DFT results

According to MACE-MPA-0 (machine-learned potential), Ag12Al5Ga (space group P-62m) has a ΔE_f of -0.1 eV/atom. According to HSE, Ba2NiP2 (space group I4/mmm) (at 3 GPa) has a net magnetization of 0.4 μB per atom. According to MACE-MPA-0 (machine-learned potential), ordered Cd0.25Zn0.75Se0.5Te0.5 (space group R3m, #160) has an incompressibility of 46 GPa. At the HSE level, PbCaK2I6 (space group Fm-3m, #225) shows a theoretical minimum direct band gap of 3.889 eV and a 50th-percentile optical transition energy of 6.665 eV.